{"compound": "Si6Ge5C", "space_group": "C2, monoclinic", "method": "PET-OMat-S (machine-learned potential)", "ΔE_mix vs. Imm2 SiGe and Imm2 SiC [meV atom⁻¹]": 49.50}